When the (010) surface of GaAl2P3 (Cc) (ending in GaAlP2 over Al2P2, from the bulk band edges) is calculated with r²SCAN, the electron affinity is 3.88 eV.